Simulation summary

Calculations on a neutral arsenic vacancy defect in As2Sc7Te2 (space group Imm2) (simulation box of 33 atoms) with DFT-r2SCAN yield an average outward relaxation of the first-neighbor shell around the defect of -0.083 Å and a maximum host-atom displacement of 0.288 Å. Calculations on a neutral germanium vacancy defect (10-fold site) in Ge3SiTi2 (space group C222) (simulation box of 36 atoms) with DFT-r2SCAN yield an average outward relaxation of the first-neighbor shell around the defect of -0.049 Å and a maximum host-atom displacement of 0.247 Å. Calculations on a neutral cesium vacancy defect in elpasolite cesium sodium lanthanum chloride (space group Fm-3m) (simulation box of 30 atoms) with DFT-r2SCAN (remark: doubtful: the cell's symmetry or starting geometry may have kept it from a lower structure) yield an average outward relaxation of the first-neighbor shell around the defect of 0.117 Å and a maximum host-atom displacement of 0.185 Å. Calculations on a neutral vanadium vacancy defect in Si6TiV2 (space group C222) (simulation box of 36 atoms) with DFT-r2SCAN yield an average outward relaxation of the first-neighbor shell around the defect of -0.021 Å and a maximum host-atom displacement of 0.100 Å. Calculations on a neutral silver vacancy defect in AgCu2I4 (space group I-4) (simulation box of 35 atoms) with DFT-r2SCAN yield an average outward relaxation of the first-neighbor shell around the defect of -0.179 Å and a maximum host-atom displacement of 0.200 Å. Calculations on neutral antisite tungsten on the rhodium sublattice (next to 10 Rh and 2 W) in Rh5W (space group P-62m) (simulation box of 36 atoms) with DFT-r2SCAN yield an average outward relaxation of the first-neighbor shell around the defect of -0.009 Å and a maximum host-atom displacement of 0.058 Å. With DFT-r2SCAN, we obtain for a neutral tin vacancy defect in HfIrRhSn (space group I-4m2) (simulation box of 32 atoms) an average outward relaxation of the first-neighbor shell around the defect of -0.062 Å and a maximum host-atom displacement of 0.229 Å. With r²SCAN+D3(BJ), we obtain for a neutral tellurium vacancy defect (site 3 of 6) in HfPtTe6Zr (space group P3m1) (simulation box of 36 atoms) an average outward relaxation of the first-neighbor shell around the defect of 0.400 Å and a maximum host-atom displacement of 0.469 Å. With DFT-r2SCAN, we obtain for a neutral Pt vacancy (next to 12 Pt) in MoPt7 (space group I4/mmm) (40-atom cell) an average outward relaxation of the first-neighbor shell around the defect of -0.033 Å and a maximum host-atom displacement of 0.054 Å. Calculations on a neutral oxygen vacancy defect (4-fold site) in B2FeO4 (space group C2/c) (simulation box of 28 atoms) with DFT-HSE06 (remark: not the ground state) yield an average outward relaxation of the first-neighbor shell around the defect of 0.228 Å and a maximum host-atom displacement of 0.257 Å. Calculations on a neutral Al vacancy (site 1 of 3) in Ga5Al3P8 (space group Pm) (32-atom cell) with DFT-r2SCAN yield an average outward relaxation of the first-neighbor shell around the defect of 0.015 Å and a maximum host-atom displacement of 0.055 Å. With DFT-PBEsol, we obtain for neutral antisite germanium on the gallium sublattice in Fe5GaGe2 (space group I4/mmm) (simulation box of 32 atoms) an average outward relaxation of the first-neighbor shell around the defect of -0.027 Å and a maximum host-atom displacement of 0.028 Å. Calculations on a neutral selenium vacancy defect (3-fold site) in CrMn4Se8 (space group R-3m) (simulation box of 26 atoms) with DFT-PBEsol yield an average outward relaxation of the first-neighbor shell around the defect of 0.247 Å and a maximum host-atom displacement of 0.391 Å. Calculations on a neutral Y-on-Cu antisite in YCr4Cu3O12 (space group Im-3) (40-atom cell) with DFT-r2SCAN (remark: doubtful) yield an average outward relaxation of the first-neighbor shell around the defect of 0.170 Å and a maximum host-atom displacement of 0.177 Å. With DFT-r2SCAN, we obtain for a neutral Au vacancy in La2Rh3Au (space group R-3m) (24-atom cell) an average outward relaxation of the first-neighbor shell around the defect of -0.029 Å and a maximum host-atom displacement of 0.105 Å. With DFT-r2SCAN, we obtain for a neutral sodium vacancy defect (site 1 of 2) in F7Na2NiV (space group Imma) (simulation box of 44 atoms) (remark: not the ground state) an average outward relaxation of the first-neighbor shell around the defect of 0.115 Å and a maximum host-atom displacement of 0.264 Å. Calculations on a neutral Mn-on-In antisite in MnRh2In (space group P4/mmm) (under -1% of biaxial strain in the (001) plane, 32-atom cell) with DFT-PBEsol yield an average outward relaxation of the first-neighbor shell around the defect of -0.030 Å and a maximum host-atom displacement of 0.043 Å. Calculations on neutral antisite selenium on the lead sublattice in CdPbSeTe (space group R3m) (simulation box of 28 atoms) with DFT-PBEsol yield an average outward relaxation of the first-neighbor shell around the defect of -0.013 Å and a maximum host-atom displacement of 0.209 Å. Calculations on a neutral Ge-on-As antisite in La2Ni2GeAs (space group P-6m2) (24-atom cell) with DFT-r2SCAN yield an average outward relaxation of the first-neighbor shell around the defect of 0.007 Å and a maximum host-atom displacement of 0.007 Å. With DFT-r2SCAN, we obtain for a neutral Zn vacancy (site 2 of 4) in MgCdZn4S6 (space group P3m1) (36-atom cell) an average outward relaxation of the first-neighbor shell around the defect of 0.058 Å and a maximum host-atom displacement of 0.267 Å. Calculations on a neutral uranium vacancy defect in InPdU (space group P31m) (simulation box of 27 atoms) with DFT-PBEsol yield an average outward relaxation of the first-neighbor shell around the defect of -0.025 Å and a maximum host-atom displacement of 0.461 Å. With DFT-r2SCAN, we obtain for neutral antisite niobium on the gallium sublattice in GaNbZn2 (space group P4/mmm) (simulation box of 32 atoms) an average outward relaxation of the first-neighbor shell around the defect of 0.001 Å and a maximum host-atom displacement of 0.043 Å. Calculations on a neutral magnesium vacancy defect (11-fold site) in AgMg5Rh (space group P4/mmm) (simulation box of 28 atoms) with DFT-r2SCAN yield an average outward relaxation of the first-neighbor shell around the defect of -0.258 Å and a maximum host-atom displacement of 2.694 Å. Calculations on a neutral Co vacancy in Sc4RuCo (space group I422) (24-atom cell) with DFT-r2SCAN yield an average outward relaxation of the first-neighbor shell around the defect of 0.063 Å and a maximum host-atom displacement of 0.100 Å. Calculations on a neutral oxygen vacancy defect (site 1 of 2) in IrLa2O2P2Rh (space group P-4m2) (simulation box of 32 atoms) with DFT-r2SCAN yield an average outward relaxation of the first-neighbor shell around the defect of 0.154 Å and a maximum host-atom displacement of 0.164 Å. Calculations on a neutral aluminum vacancy defect in Al4BaO8Sr (space group P-31m) (simulation box of 42 atoms) with DFT-r2SCAN yield an average outward relaxation of the first-neighbor shell around the defect of 0.237 Å and a maximum host-atom displacement of 0.402 Å. With DFT-r2SCAN, we obtain for a neutral Si vacancy in Sc4Ga3Si (space group Pmm2) (32-atom cell) an average outward relaxation of the first-neighbor shell around the defect of 0.023 Å and a maximum host-atom displacement of 0.131 Å. With DFT-PBEsol, we obtain for a neutral iodine vacancy defect (next to 1 Cs, 3 In and 2 Tl) in CsI4In2Tl (space group P2/m) (simulation box of 32 atoms) an average outward relaxation of the first-neighbor shell around the defect of -0.293 Å and a maximum host-atom displacement of 1.114 Å. Calculations on a neutral Ga vacancy in Hf2In4Ga (space group P4/mbm) (28-atom cell) with DFT-r2SCAN yield an average outward relaxation of the first-neighbor shell around the defect of -0.045 Å and a maximum host-atom displacement of 0.095 Å. With DFT-r2SCAN, we obtain for neutral antisite germanium on the tin sublattice in Ge3Sn (space group R-3m) (simulation box of 32 atoms) an average outward relaxation of the first-neighbor shell around the defect of -0.113 Å and a maximum host-atom displacement of 0.138 Å. With DFT-PBEsol, we obtain for a neutral neodymium vacancy defect in hexagonal H3NdO3 (simulation box of 28 atoms) an average outward relaxation of the first-neighbor shell around the defect of 0.158 Å and a maximum host-atom displacement of 0.697 Å. With DFT-r2SCAN, we obtain for neutral antisite niobium on the tungsten sublattice in MoNb2W (space group P4/mmm) (simulation box of 32 atoms) an average outward relaxation of the first-neighbor shell around the defect of 0.021 Å and a maximum host-atom displacement of 0.021 Å.